Calculations on the F2/AlN(10-10) adsorption system with a bare substrate (coverage 1.08 per nm², reacted: split into 2 × F (on Al), 1 F-F bond opened) with r2SCAN+rVV10 yield a shortest bond from adsorbate F to surface Al of 1.67 angstrom.